DFT results

r2SCAN+rVV10 run on monoclinic PuBr2Cl6 (space group C2/c) finished: formation energy from the elements = -1.19 eV atom⁻¹
r²SCAN run on NaLiBaGeS4 (space group I-4) finished: formation energy from the elements = -1.43 eV atom⁻¹
r²SCAN run on monoclinic Y4COS2 (space group P2/m) finished: formation energy from the elements = -2.11 eV atom⁻¹
r²SCAN run on orthorhombic Cr6HfGe6 (space group Amm2) finished: formation energy from the elements = -0.12 eV atom⁻¹
r²SCAN run on orthorhombic GaIn2Mg8 (space group Immm) finished: formation energy from the elements = -0.09 eV atom⁻¹
r2SCAN+U run on monoclinic Ta2MnZnO8 (space group C2) finished: formation energy from the elements = -2.56 eV atom⁻¹
r2SCAN+rVV10 run on monoclinic C15H13N5O2 (space group Pc) finished: formation energy from the elements = -0.07 eV atom⁻¹
r²SCAN run on tetragonal Ga2AuCuSe4 (space group I-42m) finished: formation energy from the elements = -0.46 eV atom⁻¹
r²SCAN run on CaScSn (space group P4/nmm) finished: formation energy from the elements = -0.71 eV atom⁻¹
r2SCAN+U run on Ca2CoPoO6 (space group P21/c) finished: formation energy from the elements = -2.03 eV atom⁻¹
r²SCAN run on SrIrGe3 (space group I4mm) finished: formation energy from the elements = -0.58 eV atom⁻¹
r²SCAN run on Mn24Al5 (space group I-43m) finished: formation energy from the elements = -0.05 eV atom⁻¹